DFT results

- OH-terminated amorphous Al2O3 (7.2 OH nm⁻²), reaction [C4H10O3P]* + Mo(PhEt)2 → [C4H10O3P]Mo(PhEt)* + PhEt (Mo(PhEt)2 = bis(ethylbenzene)molybdenum) at a full inhibitor layer of butylphosphonic acid (bound by BuPO3H2 + OH* → PC4H10O3* + H2O; 5.4 per nm²), less one molecule per cell,, in-plane cell area 1.11 nm², pressure of the gas 10 Pa: transition-state theory on optB88-vdW//r²SCAN+rVV10 (remark: not checked against measurements; crowded by its periodic images; from a constrained structure, not a true saddle; one patch of a glass that a learned potential made; the products lie above the transition state; the reference layer relaxed to a lower form; the separated products may be too high; the slab has a lower form; with estimated vibrations) log10 of the net rate per site in s⁻¹, ignoring competing reactions (150 °C) -22.7, log10 of the net rate per site in s⁻¹, ignoring competing reactions (250 °C) -18.0, log10 of the net rate per site in s⁻¹, ignoring competing reactions (350 °C) -14.9